DFT results

## Ba2AsI in #166
Boltzmann equation in r2SCAN+rVV10 results
relative coherence contribution to the lattice thermal conductivity at room temperature (BTE, r2SCAN): 3.00 %
lattice thermal conductivity anisotropy ratio κ_max/κ_min at room temperature (BTE, r2SCAN): 1.49
lowest directional κ_L at room temperature (r2SCAN, phonon BTE): 1.55 W/m-K
average phonon broadening relative to mode frequency at room temperature from the BTE with the r2SCAN functional: 1.50 %
r²SCAN+rVV10 κ_l,avg at room temperature: 2.1 W/m-K

## KCuMnSe3(0 0 1) surface in #11
r2SCAN results
WF: 5.5 eV